[r2SCAN] AlTa2N3 [P63/mmc], (10-10) surface: WF = 3.81 eV